With one-shot HSE06 on r2SCAN+rVV10 orbitals and geometries, we obtain for a free-standing (110) film of 4 cation layers cut from tetragonal (P42/nmc) ZrO2 (indexed on a 3.6 × 3.6 × 5.2 Å cell, in-plane lattice relaxed, with areas as cut, bare, held to its symmetry) (remark: not checked against measurements) an energy of the crystal that it was cut from relative to the bulk monoclinic (P21/c) phase of 96.6 meV per cation.
With LDA on r2SCAN+rVV10 geometries, we obtain for a T-phase (P42/nmc) Hf0.5Zr0.5O2 (100) film with 8 layers of metal ions and vacuum on both sides (indices based on a 3.6 × 3.6 × 5.2 Å unit cell, alternating Hf/Zr layers, 2 substitution(s) of 2 F for one O per 37 Å² on each side) (remark: not checked against measurements) an energy of the crystal that it was cut from relative to the bulk monoclinic (P21/c) phase of 84.5 meV per cation.